Computed values

When Mn incorporated on the Al sublattice in aluminium nitride (charge +2, spin 1, about C3v symmetry, nucleus: N with 4 Al at 1.87 to 1.90 Å, 3.66 Å from the atom with the most spin, mean of 6 alike) is calculated with DD-PBE0 on HSE06 geometries, the isotropic part of the nitrogen-14 hyperfine tensor is 0.40 MHz, the dipolar hyperfine coupling T of ¹⁴N (A∥ = A_iso + 2T) is 0.15 MHz, the CQ(¹⁴N) is 0.08 MHz and the Voronoi atomic spin population ρ is 0.003 electrons.
When Pd on Si's site in beta-Si3N4 [P63/m] (charge -1, spin 3/2, about Cs symmetry, nucleus: N with 2 Si at 1.68 Å and 1 Pd at 1.95 Å, 1.95 Å from the atom with the most spin) is calculated with PBEsol on HSE06 geometries (remark: the ground state is unsure), the isotropic part of the nitrogen-14 hyperfine tensor is 10.0 MHz, the dipolar hyperfine coupling T of ¹⁴N (A∥ = A_iso + 2T) is -3.09 MHz, the CQ(¹⁴N) is -1.03 MHz and the Voronoi atomic spin population ρ is 0.384 electrons.